r2SCAN meta-GGA run on Fe4Co5 in I4/mmm (remark: doubtful: it relaxed to a cell whose proportions differ from the given one's by over 8%) finished: formation energy = 0.0 eV/atom
DFT (PBEsol) run on CuNiP in F-43m finished: formation energy = -0.3 eV/atom